Computed values

rev-vdW-DF2//r²SCAN+rVV10 gives the etch step *Hf + *OH + HF(g) + H2O(g) → *Hf-F + H2O(g) + H2O(g) (HF turning OH into H2O, with H2O as the proton's relay) on amorphous HfO2 with an OH coverage of 6.7 nm⁻² (in-plane supercell area: 1.19 nm2) (remark: not checked against measurements; a better way to the gas may need less; one patch of a glass that a learned potential made) a ΔE_des for both gaseous products of 1.02 eV.
HSE06-D3(BJ)//r²SCAN+rVV10 gives the etch step (*O)Si(CH3)3 + HF(g) + NH3(g) → (*O)SiF(CH3)2 + CH4(g) + NH3(g) (HF replacing CH3, with NH3 as the proton's relay) on methyl-capped low-cristobalite SiO2(101) with 2.4 trimethylsiloxyl groups and 2.4 OH per nm² (in-plane supercell area: 1.63 nm2) (remark: not checked against measurements; a better way to the gas may need less) a ΔE_des for both gaseous products of 0.66 eV.
HSE06-D3(BJ)//r²SCAN+rVV10 predicts that the etch step *Al + *NH2 + HF(g) + NH3(g) → *Al-F + NH3(g) + NH3(g) (HF turning NH2 into NH3, with NH3 as the proton's relay) on AlN(0001) with a mixed 3:1 NH2:NH3 termination covering all outermost Al atoms (lateral cell size: 1.00 nm²) (remark: not checked against measurements; includes a rearrangement after desorption; the polar slab has an unscreened field) has a product desorption energy (total for both gas molecules) of -1.91 eV.